Computed values

Within LDA, a (11-20)-oriented surface of MgZn2Te3 (space group P3m1, No. 156) (film 4.4 angstroms in thickness) (remark: doubtful: it includes the strain energy of another functional's geometry) is found to have an E_surf of 0.35 J m-2.

Within MACE-MPA-0 (machine-learned potential), a (001)-oriented surface of fcc iron (film 5.2 angstroms in thickness) (remark: not the ground state) is found to have an E_surf of 2.26 J m-2. Experimentally, Fe (γ, Fm-3m) has a mean surface energy of 2.15 J/m² (high temperature, near melting point).

Within MACE-MPA-0 (machine-learned potential), the (100) surface of IrPtGeSi (space group Pmn21) (10.8 Å film) is found to have an E_surf of 1.49 J m-2.

A (001)-oriented surface of Pt2Mo-type VNi2 (space group Immm, No. 71) (film 7.5 angstroms in thickness) was studied in r²SCAN (remark: doubtful: it includes the strain energy of another functional's geometry), where its E_surf equals 2.99 J m-2.

Within PBEsol, a (001)-oriented surface of ordered Zr0.2Ti0.8N (space group I4/m, No. 87) (film 8.6 angstroms in thickness) is found to have an E_surf of 1.48 J m-2.

Within PBE, a (10-10)-oriented surface of LiTlGe (space group P6_3mc, No. 186) (film 15.6 angstroms in thickness) (remark: doubtful: it includes the strain energy of another functional's geometry) is found to have an E_surf of 0.30 J m-2.

The (001) surface of CoNiAl2 (space group Cmcm) (8.2 Å film) was studied in EAM (force field), where its E_surf equals 2.54 J m-2.

A (100)-oriented surface of MnP-type ruthenium monophosphide (film 11.0 angstroms in thickness) was studied in PBEsol, where its E_surf equals 2.48 J m-2.

A (11-20)-oriented surface of Hf2NP (space group R-3m, No. 166) (film 5.1 angstroms in thickness) was studied in PET-OMat-S (machine-learned potential), where its E_surf equals 1.62 J m-2.

Within PBEsol, a (010)-oriented surface of InGaAl2Sb4 (space group Cm, No. 8) (film 6.6 angstroms in thickness) is found to have an E_surf of 0.57 J m-2.

Within MACE-MPA-0 (machine-learned potential), a (111)-oriented surface of actinium dihydride (AcH2) (space group Fm-3m, No. 225) (film 13.5 angstroms in thickness) is found to have an E_surf of 0.55 J m-2.

Within non-SCC DFTB (tight binding), a (010)-oriented surface of Si5C3 (space group Cm, No. 8) (film 4.8 angstroms in thickness) is found to have an E_surf of 1.21 J m-2.

A (010)-oriented surface of HfPtSi2 (space group Pmn2_1, No. 31) (film 17.1 angstroms in thickness) was studied in PET-OMat-S (machine-learned potential), where its E_surf equals 1.61 J m-2.

Within PET-OMAD-S (machine-learned potential), a (11-20)-oriented surface of CdZn4S4Se (space group R3m, No. 160) (film 3.9 angstroms in thickness) is found to have an E_surf of 0.32 J m-2.

A (11-20)-oriented surface of CuAl7 (space group R-3m, No. 166) (film 5.7 angstroms in thickness) was studied in EAM (force field), where its E_surf equals 1.12 J m-2.

Within PBE, a (010)-oriented surface of Al5InP6 (space group Cm, No. 8) (film 11.7 angstroms in thickness) (remark: doubtful: it includes the strain energy of another functional's geometry) is found to have an E_surf of 0.88 J m-2.

A (110)-oriented surface of ZrPtSi (space group F-43m, No. 216) (film 4.3 angstroms in thickness) was studied in PBE, where its E_surf equals 1.85 J m-2.

Within rev-vdW-DF2, the (100) surface of HfTiN2 (space group P4/nmm) (7.8 Å film) (remark: doubtful: it includes the strain energy of another functional's geometry) is found to have an E_surf of 3.05 J m-2.

A (010)-oriented surface of Ti3WCN (space group Imm2, No. 44) (film 6.4 angstroms in thickness) was studied in PBE, where its E_surf equals 1.97 J m-2.

Within PBE, a (10-10)-oriented surface of titanium monosilicide (TiSi) (space group P6_3/mmc, No. 194) (film 11.8 angstroms in thickness) (remark: doubtful: it includes the strain energy of another functional's geometry) is found to have an E_surf of 1.36 J m-2.

Within optB88-vdW, a (110)-oriented surface of Nb2SiC (space group P4/mmm, No. 123) (film 4.8 angstroms in thickness) (remark: doubtful: it includes the strain energy of another functional's geometry) is found to have an E_surf of 0.60 J m-2.

A (110)-oriented surface of TiFe (space group Pm-3m, No. 221) (film 12.4 angstroms in thickness) was studied in r2SCAN+rVV10 (remark: doubtful: it includes the strain energy of another functional's geometry), where its E_surf equals 3.21 J m-2.

A (11-20)-oriented surface of ordered In0.5Al0.5Sb (space group R3m, No. 160) (film 11.4 angstroms in thickness) was studied in r2SCAN+rVV10 (remark: doubtful: it includes the strain energy of another functional's geometry), where its E_surf equals 0.62 J m-2.

A (100)-oriented surface of ordered Si1.5Ge0.5C (space group I-4m2, No. 119) (film 9.8 angstroms in thickness) was studied in LDA (remark: doubtful: it includes the strain energy of another functional's geometry), where its E_surf equals 1.39 J m-2.

Within r²SCAN, a (0001)-oriented surface of β-silicon nitride (space group P6_3/m, No. 176) (film 7.3 angstroms in thickness) (remark: doubtful: it includes the strain energy of another functional's geometry) is found to have an E_surf of 3.04 J m-2. Experiment gives Si3N4 (phase not stated) a mean surface energy of 1.8 J/m² (clean powder surface).

Within optB86b-vdW, a (101)-oriented surface of cadmium indium selenide (CdIn2Se4) (space group I-42m, No. 121) (film 5.3 angstroms in thickness) (remark: doubtful: it includes the strain energy of another functional's geometry) is found to have an E_surf of 0.55 J m-2.

Within r²SCAN, a (10-10)-oriented surface of zirconium nitride (ZrN) (space group P6_3/mmc, No. 194) (film 5.5 angstroms in thickness) (remark: doubtful: it includes the strain energy of another functional's geometry) is found to have an E_surf of 2.11 J m-2.

Within PBEsol, a (010)-oriented surface of MoPt2 (space group Immm, No. 71) (film 5.9 angstroms in thickness) is found to have an E_surf of 3.18 J m-2.

Within r²SCAN, a (001)-oriented surface of Pb3Se2Te (space group Immm, No. 71) (film 6.6 angstroms in thickness) is found to have an E_surf of 0.61 J m-2.

Within AM05, the (110) surface of zinc-blende ZnSe (space group F-43m) (8.1 Å film) (remark: doubtful: it includes the strain energy of another functional's geometry) is found to have an E_surf of 0.39 J m-2. When it is measured, the surface energy is 0.6 J/m² ((110) face, fracture energy, fracture experiments).

A (100)-oriented surface of WMo2 (space group Fmmm, No. 69) (film 6.3 angstroms in thickness) was studied in PBE (remark: doubtful: it includes the strain energy of another functional's geometry), where its E_surf equals 3.47 J m-2.

A (100)-oriented surface of silica (SiO2) (space group Pna2_1, No. 33) (film 10.2 angstroms in thickness) was studied in RPBE (remark: doubtful: it includes the strain energy of another functional's geometry), where its E_surf equals 1.81 J m-2. Experimentally, SiO2 (phase not stated) has a mean surface energy of 0.287 J/m² (surface free energy in vacuo).